Simulation summary

We ran HISS on O interstitial near the polar-face interfaces of SiO2 on 4H-SiC, model 3 (0.1 Å into the 4H-SiC from interface 1, the Si face, (0001), of 4H-SiC against SiO2, bonded to 1 C + 1 Si at charge 0) (remark: one site in one model; shallow levels aren't counted) and found that its most stable charge state from the VBM to the CBM of 4H-SiC is 0.00 e.
When the ligand transfer F* + SnCl4 → Cl* + SnFCl3, which hands Cl to a top Mg atom (originally bonded to 5 F) on MgF2 (110) surface (1.58 nm² cell) is calculated with transition-state theory on RPBE//r²SCAN+rVV10 (remark: r2SCAN+rVV10 missed its lab check on barriers; a higher saddle may lie on the way; a lower path may exist; the products lie above the transition state; the saddle may be that of another motion), the log10 of the rate in s⁻¹ at which a free site reacts over the barrier with the gas at 1 Torr, 150 °C is -12.7, the log10 of the rate in s⁻¹ at which a free site reacts over the barrier with the gas at 1 Torr, 250 °C is -10.3 and the log10 of the rate in s⁻¹ at which a free site reacts over the barrier with the gas at 1 Torr, 350 °C is -8.6.
When a Ga atom (bonded to 5 O; 2.63 Å from the defect) at interstitial H (charge +1; as a hydroxyl; nearest metals Ga at 2.5 Å, Ga at 2.6 Å, Ga at 2.6 Å, Ga at 3.1 Å and Ga at 3.2 Å) in amorphous In-Ga-Zn oxide (In:Ga:Zn = 1:4:1) is calculated with r2SCAN meta-GGA (remark: not checked against measurements; a learned potential made the glass; without the cell's charged background, about 0.2 eV higher per unit of positive charge; with the core hole its sign may differ), the initial-state Ga 1s core-level binding energy shift relative to the Ga average in the defect-free film is -0.24 eV and the initial-state Ga 1s core-level shift (CLS) from the same atom's binding energy in the pristine structure is 0.04 eV.
When an O atom (bonded to 3 In; 2.75 Å from the defect) at interstitial H (charge -1; as a hydroxyl; nearest metals In at 2.7 Å, In at 2.8 Å, Zn at 2.9 Å, In at 3.2 Å and In at 3.3 Å) in amorphous In-Ga-Zn oxide (In:Ga:Zn = 10:1:1) is calculated with r2SCAN meta-GGA (remark: such values missed their lab check; a learned potential made the glass; it may ionize in a larger cell; metals trap two of the electrons, and in HSE06 such forms are almost never as stable as charge +1), the NQCC C_Q for ¹⁷O is 4.09 MHz and the EFG tensor asymmetry is 0.56.
We ran DD-PBE0 on HSE06 geometries on a carbon-on-silicon antisite defect next to a carbon-on-silicon antisite defect in 3C-silicon carbide (3C polytype, charge +1, spin 1/2, about Cs symmetry, nucleus: C with 1 C at 1.57 Å and 2 Si at 1.90 Å, with the most spin) and found that its isotropic ¹³C hyperfine coupling constant is 90.4 MHz, its dipolar ¹³C hyperfine coupling constant T (A∥ = a_iso + 2T) is 60.4 MHz and its net spin within the atom's Voronoi cell is 0.654 electrons.
When an ordered monolayer of the alkyne C8H6 (R-C≡CH → RCC* + ½ H2, R = phenyl) on unmodified copper (100) (3.94 molecules per nm², 2 per cell) is calculated with optB88-vdW on rev-vdW-DF2 geometries (remark: this kind of calculation missed its lab check; such changes were mostly too negative; noisy by about 0.05 eV), the ΔWF upon coating is -1.32 eV.
When a missing gallium atom next to arsenic-site tellurium in gallium(III) arsenide (GaAs) (charge 0, spin 1, about C3v symmetry, nucleus: As with 3 Ga at 2.44 to 2.46 Å, with the most spin, mean of 3 alike) is calculated with r²SCAN on HSE06 geometries (remark: the ground state is unsure; probably depends on the cell's size; the isotropic part lacks core polarization; in a test radical the isotropic part was over 25% off the all-electron value), the ⁷⁵As isotropic hfcc is 163 MHz and the ⁷⁵As anisotropic hyperfine constant b (A∥ = a + 2b) is 50.8 MHz.
When vacancy-mediated gold diffusion in niobium diboride (NbB2) (P6/mmm) (on Nb's site, paired with a vacancy of Nb) is calculated with optB86b-vdW on r²SCAN geometries (remark: not checked against measurements), the vacancy–solute binding energy, positive for attraction is 0.86 eV.
When gaseous Ta(NtBu)(NMe2) (name: (tert-butylimido)(dimethylamido)tantalum) is calculated with binary-encounter-Bethe (BEB) theory on G0W0 levels//ωB97X-D3(BJ) (remark: not checked against measurements), the electron-impact TICS at 50 eV is 28.5 Å², the electron-impact TICS at 70 eV is 29.5 Å², the electron-impact TICS at 100 eV is 28.2 Å², the electron-impact TICS at 200 eV is 22.0 Å², the electron-impact TICS at 500 eV is 12.7 Å² and the electron-impact TICS at 1000 eV is 7.68 Å².
When wurtzite-type ZnO containing In at 8.33% of cation sites and charge-balancing cation vacancies at 4.17% of cation sites (stress-free, one quasi-random Zn42In4O48 cell, lowest unconstrained path found for polarization reversal in 48 formula units) is calculated with DFT-LDA (remark: not checked against measurements), the polarisation switching barrier is 46.7 meV per formula unit.
When wurtzite AlN co-doped with Mg (8.33% of cation sites) and Hf (8.33% of cation sites) ((0001) film at +3% biaxial strain, one quasi-random Al40Mg4Hf4N48 cell, lowest unconstrained path found for polarization reversal in 48 formula units) is calculated with HSE06 on r²SCAN+rVV10 geometries (remark: not checked against measurements), the polarisation switching barrier is 64.0 meV per formula unit.
We ran r2SCAN meta-GGA on F on O's site next to Hf on Si's site in α-quartz SiO2 (P3221) (net spin 0 μB at charge +1 and 1 μB at charge 0, in a metastable form at charge 0) (remark: it has rearranged away from the named sites; one charge is never the lowest (negative U); from an extrapolated curve; such values missed their lab check) and found that its ΔE_rel at q = 0, initial geometry q = +1 is 1.56 eV.
We ran r²SCAN+rVV10 on the etch step (*N)2(*NH)ZrF + HF(g) → (*N)2ZrF2···*NH2 (HF adding across the Zr-N back bond (to *NH); Zr in place of the reacting Si atom; the site also has a dative bond to *NH) on β-Si3N4(0001) with 6.0 NH2 and 6.0 NH per nm² (1.50 nm² cell) and found that its zero-point energy term ΔZPE in the reaction barrier from the adsorbed state is 0.02 eV, its zero-point energy correction to the TS energy with respect to the isolated reactants is 0.06 eV, its zero-point energy term in the adsorption energy of the pre-reaction complex is 0.04 eV and its ΔE_ZPE for forming the product from the separated reactants is 0.16 eV.
When NH2N adsorbed on Ir(100) is calculated with rev-vdW-DF2 (remark: this method missed its lab check), the formation energy referenced to gas-phase NH3 and H2 is 0.73 eV.
When the reaction HCl(g) → HCl(surface, split or whole) on Ge(111) with a full top-site H termination (one H per top Ge atom) after adsorbing 2.4 HCl per nm² (1.25 nm² cell) is calculated with rev-vdW-DF2//r²SCAN+rVV10 (remark: r2SCAN+rVV10 missed its lab check on metals; a rebuilt layer, which a real surface needn't reach), the mean energy change of the reaction on going from zero to this coverage is -0.22 eV and the mean differential reaction energy over the coverage step from 1.6 per nm² to this coverage is -0.38 eV.
We ran RPBE//r²SCAN+rVV10 on the etch step (*Si)2SiCl2 + F2(g) → (*Si)SiCl2F + *SiF (F2 breaking the Si-Si back bond; once the site has reacted with 1 Cl2) on (111) surface of silicon with one Cl atop every top-layer Si atom (1.15 nm² cell) (remark: not checked against measurements; an adsorbed atom starts beneath the surface; includes the strain of a crowded layer) and found that its adsorption energy before reaction (negative if bound) is 0.03 eV.